With r2SCAN+rVV10, we obtain for one hydrogen atom on suspended monolayer 1H-WSe₂ with a single top-side selenium vacancy (from-below landing configuration) a size of the largest atomic moment that opposes the main one (in its PAW sphere) of 0.10 μB and a size of the largest atomic moment (in its PAW sphere) of 0.44 μB.

With HSE06-D3(BJ) on r2SCAN+rVV10 geometries, we obtain for one Xe atom on a free-standing graphene sheet with the six carbons of one ring removed (at the TS for diffusion through the layer) a size of the largest atomic moment that opposes the main one (in its PAW sphere) of 0.57 μB and a size of the largest atomic moment (in its PAW sphere) of 0.57 μB.

With HSE06-D3(BJ) on r2SCAN+rVV10 geometries, we obtain for one Ar atom on free-standing monolayer 1H-MoSe2 with one Se vacancy in the upper face (at the transition state for passing through) (remark: bonds of the sheet break open; new bonds form within the sheet) a size of the largest atomic moment that opposes the main one (in its PAW sphere) of 1.05 μB, a size of the largest atomic moment (in its PAW sphere) of 1.05 μB and a calculated gap between the filled and empty levels at Γ (in a periodic sheet of 80 atoms) of 1.00 eV.